formula & system & method & remark & result \\
\hline
underdense amorphous InGaZnO$_{4}$ of density 4.75 g/cm³ & O atom (bonded to 1 In, 1 Ga and 1 Zn; 2.74 Å from the defect) at interstitial H (charge -1; as H on metal; nearest metals Ga at 1.6 Å, In at 2.9 Å, Zn at 2.9 Å, In at 3.1 Å and Zn at 3.1 Å) & HSE06 on r²SCAN geometries & such values missed their lab check; a learned potential made the glass; the structure isn't a minimum in HSE06; usually not the lowest form at this charge; includes a lasting rearrangement of the glass; the sign means little, as η is near 1 & ¹⁷O quadrupolar coupling constant C_Q -4.45 MHz \\
amorphous indium gallium zinc oxide with an atomic ratio of In:Ga:Zn = 1:1:4 & O atom (bonded to 2 In and 1 Zn; 3.78 Å from the defect) at interstitial H (charge +1; as a hydroxyl; nearest metals Zn at 2.3 Å, Zn at 2.4 Å, Zn at 2.5 Å, Zn at 2.6 Å and In at 2.7 Å) & HSE06 on r²SCAN geometries & such values missed their lab check; a learned potential made the glass & ¹⁷O quadrupolar coupling constant C_Q 5.60 MHz \\
glassy Ga$_{2}$O$_{3}$ & O atom (bonded to 3 Ga; 2.84 Å from the defect) at interstitial H (charge -1; as H on metal; nearest metals Ga at 1.6 Å, Ga at 2.1 Å, Ga at 2.8 Å, Ga at 2.8 Å and Ga at 3.5 Å) & r2SCAN meta-GGA & such values missed their lab check; a learned potential made the glass; usually not the lowest form at this charge & ¹⁷O quadrupolar coupling constant C_Q 5.08 MHz; EFG asymmetry parameter η 0.68 \\
Ga-Zn-O in the amorphous phase (Ga:Zn at. ratio 1:2) & O atom (bonded to 2 Ga and 1 Zn; 2.88 Å from the defect) at interstitial H (charge -1; as a hydroxyl; nearest metals Zn at 2.4 Å, Ga at 2.5 Å, Zn at 2.5 Å, Zn at 2.5 Å and Ga at 3.0 Å) & r2SCAN meta-GGA & such values missed their lab check; a learned potential made the glass; metals trap two of the electrons, and in HSE06 such forms are almost never as stable as charge +1 & ¹⁷O quadrupolar coupling constant C_Q 5.10 MHz; EFG asymmetry parameter η 0.80 \\
amorphous indium gallium zinc oxide with an atomic ratio of In:Ga:Zn = 2:1:1 & O atom (bonded to 3 In and 1 Ga; 3.33 Å from the defect) at an O vacancy holding two H (charge 0; as two H on metals; the missing O was bonded to 3 In and 1 Zn; nearest metals In at 2.0 Å, In at 2.2 Å, In at 2.3 Å, Zn at 3.1 Å and Ga at 3.6 Å) & r2SCAN meta-GGA & such values missed their lab check; a learned potential made the glass & ¹⁷O quadrupolar coupling constant C_Q -2.62 MHz; EFG asymmetry parameter η 0.49 \\
In-Ga-O in the amorphous phase (In:Ga at. ratio 2:1) & O atom (bonded to 1 In and 2 Ga at 1.83 to 2.13 Å), sample 1, generated by quenching, no defect introduced & r2SCAN meta-GGA & such values missed their lab check; a learned potential made the glass & ¹⁷O quadrupolar coupling constant C_Q 5.81 MHz; EFG asymmetry parameter η 0.02 \\
amorphous indium gallium zinc oxide with an atomic ratio of In:Ga:Zn = 5:1:3 & O atom (bonded to 2 In and 1 Ga; 3.79 Å from the defect) at interstitial H (charge +1; as a hydroxyl; nearest metals Zn at 2.4 Å, In at 2.7 Å, In at 2.9 Å, In at 2.9 Å and In at 2.9 Å) & HSE06 on r²SCAN geometries & such values missed their lab check; a learned potential made the glass; includes a lasting rearrangement of the glass & ¹⁷O quadrupolar coupling constant C_Q 5.13 MHz \\
amorphous indium gallium zinc oxide with an atomic ratio of In:Ga:Zn = 2:1:2 & O atom (bonded to 2 In and 2 Zn; to 2 In and 1 Zn without the defect; 3.02 Å from the defect) at interstitial H (charge +1; as a hydroxyl; nearest metals Zn at 2.5 Å, Zn at 2.5 Å, Zn at 2.5 Å, In at 2.6 Å and In at 2.7 Å) & LAK on r²SCAN geometries & such values missed their lab check; a learned potential made the glass; the structure isn't a minimum in HSE06 & ¹⁷O quadrupolar coupling constant C_Q -2.58 MHz \\
amorphous In-Ga-Zn oxide (In:Ga:Zn = 1:1:2) & O atom (bonded to 3 In and 1 Zn at 1.97 to 2.31 Å), defect-free, quenched sample 5 & HSE06 on r²SCAN geometries & such values missed their lab check; a learned potential made the glass & ¹⁷O quadrupolar coupling constant C_Q -2.25 MHz \\
amorphous In-Zn oxide (In:Zn = 1:1) & O atom (bonded to 3 In and 1 Zn; 3.17 Å from the defect) at interstitial H (charge +1; as a hydroxyl; nearest metals Zn at 2.4 Å, In at 2.5 Å, Zn at 2.6 Å, In at 2.6 Å and In at 2.7 Å) & r2SCAN meta-GGA & such values missed their lab check; a learned potential made the glass & ¹⁷O quadrupolar coupling constant C_Q -2.25 MHz; EFG asymmetry parameter η 0.73 \\
amorphous In-Ga-Zn oxide (In:Ga:Zn = 4:1:1) & O atom (bonded to 2 In and 1 Zn; 3.93 Å from the defect) at an O vacancy holding one H (charge -1; as H on metal; the missing O was bonded to 1 In and 2 Ga; nearest metals Zn at 1.7 Å, In at 1.8 Å, In at 2.3 Å, In at 2.4 Å and Ga at 3.5 Å) & LAK on r²SCAN geometries & such values missed their lab check; a learned potential made the glass; metals trap two of the electrons, and in HSE06 such forms are almost never as stable as charge +1 & ¹⁷O quadrupolar coupling constant C_Q 4.63 MHz \\
glassy In$_{2}$O$_{3}$ & O atom (bonded to 3 In; 3.74 Å from the defect) at an O vacancy holding one H (charge +1; as H on metal; the missing O was bonded to 3 In; nearest metals In at 1.9 Å, In at 2.3 Å, In at 2.4 Å, In at 3.4 Å and In at 4.0 Å) & r2SCAN meta-GGA & such values missed their lab check; a learned potential made the glass & ¹⁷O quadrupolar coupling constant C_Q 4.31 MHz; EFG asymmetry parameter η 0.63 \\
amorphous indium gallium zinc oxide with an atomic ratio of In:Ga:Zn = 1:3:2 & O atom (bonded to 1 In and 2 Zn; 2.97 Å from the defect) at interstitial H (charge -1; as a hydroxyl; nearest metals Ga at 2.4 Å, Ga at 2.5 Å, Zn at 2.6 Å, Zn at 2.7 Å and In at 2.8 Å) & HSE06 on r²SCAN geometries & such values missed their lab check; a learned potential made the glass; metals trap two of the electrons, and in HSE06 such forms are almost never as stable as charge +1; the sign means little, as η is near 1 & ¹⁷O quadrupolar coupling constant C_Q -4.95 MHz \\
amorphous indium gallium zinc oxide with an atomic ratio of In:Ga:Zn = 2:3:1 & O atom (bonded to 2 In and 1 Ga; 2.90 Å from the defect) at an O vacancy (charge +2; the missing O was bonded to 1 In, 1 Ga and 1 Zn; nearest metals In at 2.8 Å, Zn at 2.9 Å, Ga at 3.1 Å, In at 3.3 Å and Ga at 3.5 Å) & LAK on r²SCAN geometries & such values missed their lab check; a learned potential made the glass; includes a lasting rearrangement of the glass & ¹⁷O quadrupolar coupling constant C_Q 4.64 MHz \\
amorphous indium gallium zinc oxide with an atomic ratio of In:Ga:Zn = 3:1:1 & O atom (bonded to 2 In and 1 Zn; 3.66 Å from the defect) at an O vacancy holding one H (charge +1; as H on metal; the missing O was bonded to 1 In and 3 Zn; nearest metals Zn at 2.0 Å, Zn at 2.1 Å, Zn at 2.4 Å, In at 2.5 Å and In at 3.0 Å) & LAK on r²SCAN geometries & such values missed their lab check; a learned potential made the glass & ¹⁷O quadrupolar coupling constant C_Q 4.36 MHz \\
In-Zn-O in the amorphous phase (In:Zn at. ratio 1:2) & O atom (bonded to 2 In and 2 Zn; 3.45 Å from the defect) at interstitial H (charge -1; as H on metal; nearest metals Zn at 1.7 Å, Zn at 1.8 Å, In at 2.1 Å, Zn at 3.1 Å and Zn at 3.7 Å) & HSE06 on r²SCAN geometries & such values missed their lab check; a learned potential made the glass; usually not the lowest form at this charge & ¹⁷O quadrupolar coupling constant C_Q -1.09 MHz \\
amorphous In-Ga-Zn oxide (In:Ga:Zn = 2:2:1) & O atom (bonded to 2 Ga and 1 Zn; 3.85 Å from the defect) at interstitial H (charge -1; as H on metal; nearest metals In at 1.9 Å, In at 2.0 Å, Ga at 2.6 Å, Ga at 3.1 Å and In at 3.1 Å) & LAK on r²SCAN geometries & such values missed their lab check; a learned potential made the glass; usually not the lowest form at this charge & ¹⁷O quadrupolar coupling constant C_Q 5.19 MHz \\
In-Ga-O in the amorphous phase (In:Ga at. ratio 1:2) & O atom (bonded to 1 In and 3 Ga; 3.05 Å from the defect) at an O vacancy holding two H (charge +2; as one H on metal and a hydroxyl; the missing O was bonded to 1 In and 2 Ga; nearest metals Ga at 1.8 Å, In at 2.1 Å, Ga at 2.2 Å, In at 3.3 Å and Ga at 3.6 Å) & r2SCAN meta-GGA & such values missed their lab check; a learned potential made the glass; the structure isn't a minimum in HSE06 & ¹⁷O quadrupolar coupling constant C_Q 2.37 MHz; EFG asymmetry parameter η 0.28 \\
amorphous In-Ga-Zn oxide (In:Ga:Zn = 4:2:3) & O atom (bonded to 3 In; 3.03 Å from the defect) at interstitial H (charge -1; as a hydroxyl; nearest metals Zn at 2.6 Å, In at 2.6 Å, In at 2.7 Å, Ga at 2.8 Å and Ga at 3.1 Å) & LAK on r²SCAN geometries & such values missed their lab check; a learned potential made the glass; it may ionize in a larger cell; metals trap two of the electrons, and in HSE06 such forms are almost never as stable as charge +1 & ¹⁷O quadrupolar coupling constant C_Q 4.93 MHz \\
In-Ga-O in the amorphous phase (In:Ga at. ratio 3:1) & O atom (bonded to 4 In; 2.70 Å from the defect) at an O vacancy (charge +2; the missing O was bonded to 3 In; nearest metals In at 2.3 Å, In at 2.5 Å, In at 2.6 Å, In at 2.6 Å and Ga at 3.5 Å) & r2SCAN meta-GGA & such values missed their lab check; a learned potential made the glass & ¹⁷O quadrupolar coupling constant C_Q 4.28 MHz; EFG asymmetry parameter η 0.38 \\
amorphous In-Ga-Zn oxide (In:Ga:Zn = 1:3:6) & O atom (bonded to 4 Zn; 3.02 Å from the defect) at interstitial H (charge -1; as a hydroxyl; nearest metals Zn at 2.5 Å, Zn at 2.6 Å, In at 2.7 Å, Ga at 3.0 Å and Zn at 3.0 Å) & HSE06 on r²SCAN geometries & such values missed their lab check; a learned potential made the glass; it may ionize in a larger cell; metals trap two of the electrons, and in HSE06 such forms are almost never as stable as charge +1; includes a lasting rearrangement of the glass & ¹⁷O quadrupolar coupling constant C_Q -3.25 MHz \\
amorphous indium gallium zinc oxide with an atomic ratio of In:Ga:Zn = 10:1:1 & O atom (bonded to 4 In; 3.21 Å from the defect) at an O vacancy (charge 0; the missing O was bonded to 3 In; nearest metals In at 1.9 Å, In at 2.0 Å, In at 2.3 Å, In at 3.5 Å and In at 3.8 Å) & LAK on r²SCAN geometries & such values missed their lab check; a learned potential made the glass; it may ionize in a larger cell & ¹⁷O quadrupolar coupling constant C_Q 1.27 MHz \\
amorphous indium gallium zinc oxide with an atomic ratio of In:Ga:Zn = 3:1:2 & O atom (bonded to 2 In and 1 Ga at 1.85 to 2.17 Å), sample 4, generated by quenching, no defect introduced & r2SCAN meta-GGA & such values missed their lab check; a learned potential made the glass & ¹⁷O quadrupolar coupling constant C_Q 4.39 MHz; EFG asymmetry parameter η 0.78 \\
In-Zn-O in the amorphous phase (In:Zn at. ratio 1:3) & O atom (bonded to 5 Zn; to 4 Zn without the defect; 3.79 Å from the defect) at an O vacancy holding one H (charge -1; as H on metal; the missing O was bonded to 1 In and 3 Zn; nearest metals Zn at 1.5 Å, Zn at 1.8 Å, In at 2.0 Å, Zn at 2.5 Å and Zn at 3.1 Å) & LAK on r²SCAN geometries & such values missed their lab check; a learned potential made the glass; it may ionize in a larger cell; metals trap two of the electrons, and in HSE06 such forms are almost never as stable as charge +1 & ¹⁷O quadrupolar coupling constant C_Q 1.90 MHz \\